amorphous InGaZnO4 (a-InGaZnO4), In atom (bonded to 6 O; 2.97 Å from the defect) at interstitial H (charge -1; as H on metal; nearest metals Ga at 1.8 Å, In at 2.0 Å, Ga at 2.9 Å, In at 2.9 Å and In at 3.0 Å) | DFT-r2SCAN (remark: not checked against measurements; a learned potential made the glass; usually not the lowest form at this charge; without the cell's charged background, about 0.2 eV higher per unit of positive charge; with the core hole its sign may differ) | In 1s BE shift (initial state only) vs. mean In BE of the defect-free film: 0.17 eV | ΔEB(In 1s, initial state) with respect to the same site in the defect-free cell: -0.13 eV